DFT results

Calculations on Sr3BaSi4N8 (Cm) (biaxially strained by +3% in the (001) plane, cell otherwise fixed) with HSE06@PBE yield a theoretical band gap of 3.70 eV.

Calculations on cubic ZrBaO3 (Pm-3m) with PBEsol+SOC (remark: doubtful) yield a hole mass (harmonic mean over directions) of 1.230 m_e.

Calculations on tetragonal CrB (I41/amd) (-0.5% uniaxial strain along [100]) with PBEsol (remark: doubtful) yield a uniaxial stress, positive in tension of -2.849 GPa.

Calculations on Mo2S3Te (P3m1) ([0001] axis strained uniaxially by -0.75%) with MS2 yield a theoretical band gap of 0.25 eV.

With PBE, we obtain for Bi2SnSe2S (Imm2) ([010] axis strained uniaxially by -0.5%) a density of states within about 0.2 eV of the Fermi level of 0.474 states/eV per atom, an energy relative to the unstrained cell of 0.157 meV/atom and a uniaxial stress, positive in tension of -0.327 GPa.

With LDA, we obtain for HgSi4 (Ccce) (on the lattice of CuSi4) a density of states within about 0.4 eV of the Fermi level of 0.396 states/eV per atom.

Calculations on Ti2HfSrBa2O9 (Cmmm) (under biaxial strain of +2% in the (001) plane) with r2SCAN yield a lattice constant a of 5.811 Å, a lattice constant b of 17.40 Å, a lattice constant c of 3.998 Å, a density of 6.413 g/cm³, a mean distance to the nearest neighbour of 2.166 Å and a shortest distance from Sr to its first shell of neighbours of 2.839 Å.

Calculations on CoNaCs2F6 (Fm-3m) with r2SCAN yield a theoretical band gap of 0.00 eV.

Calculations on AlSc2N3 (P-3m1) ([1-100] axis strained uniaxially by +1%) with HSE06 yield a theoretical band gap of 1.42 eV.

Calculations on NaCl-type CdS (initial structure: rock salt) with PBEsol yield an energy relative to the zinc blende structure of 83.51 meV/atom.

Experiment gives ZnLiNaS2 (P-3m1) a density of 2.885 g/cm³ (calculated from X-ray cell). Calculations on ZnLiNaS2 (I-4m2) with PBEsol yield a density of 2.891 g/cm³, a mean distance to the nearest neighbour of 2.534 Å, a lattice constant a of 3.820 Å, a lattice constant c of 12.55 Å and a mean distance from the Na site to its 8 nearest neighbours of 3.216 Å.

Calculations on Co2Si (P63/mmc) (at 6 GPa) with PBEsol yield a density of states within about 0.2 eV of the Fermi level of 0.855 states/eV per atom.

With PBE, we obtain for SrAg2Hg (Cmcm) (+3.6% uniaxial strain along [001], other dimensions held) (remark: doubtful) an energy relative to the unstrained cell of 5.643 meV/atom.

With HSEsol, we obtain for HgF2 (Fm-3m) a theoretical band gap of 2.73 eV.

Calculations on Ti2WHfO8 (Cmmm) with HSE06 yield a largest spin moment on one atom of 0.599 μB.

Calculations on Cu2WS4 (P-42m) (+1.5% biaxial strain in the (001) plane) with PBE+D3(BJ) yield a volume of 21.4 Å³ per atom.